crystal, system, functional, remark, result
amorphous phase of In-Ga-Zn-O with 3:1:2 cation stoichiometry, "O atom (neighbours Zn at 1.92 Å (which has 5 O), In at 2.07 Å (5 O), In at 2.10 Å (6 O)), defect-free, quenched sample 1, 1 eV broadening, energy scale calibrated to ZnO's measured peak", r2SCAN with a full core hole, such values missed their lab check; a learned potential made the glass, O K-edge absorption threshold (taken at a cross-section of 0.25 Mb) 531.34 eV; intensity-weighted mean energy of the O K-edge absorption (528–548 eV) 538.60 eV; oxygen K-edge absorption peak energy (1st of 3 peaks) 532.9 eV; energy position of oxygen K-edge XANES peak 2 of 3 535.1 eV; O K-edge absorption peak energy (3rd of 3 peaks) 545.1 eV
glassy In2O3, "O atom (of a hydroxyl; neighbours In at 2.18 Å (which has 5 O), In at 2.20 Å (6 O), In at 2.25 Å (5 O); H at 0.972 Å; 0.97 Å from the defect) at interstitial H (charge +1; as a hydroxyl; nearest metals In at 2.6 Å, In at 2.6 Å, In at 2.7 Å, In at 3.1 Å and In at 3.3 Å), 1 eV broadening, energy scale calibrated to ZnO's measured peak", LAK with a full core hole on r2SCAN geometries, such values missed their lab check; a learned potential made the glass, O K-edge absorption threshold (taken at a cross-section of 0.25 Mb) 533.69 eV; intensity-weighted mean energy of the O K-edge absorption (528–548 eV) 539.18 eV; oxygen K-edge absorption peak energy (1st of 4 peaks) 535.3 eV; energy position of oxygen K-edge XANES peak 2 of 4 537.8 eV; O K-edge absorption peak energy (3rd of 4 peaks) 539.3 eV; O K-edge XAS peak position (4th of 4 peaks) 546.8 eV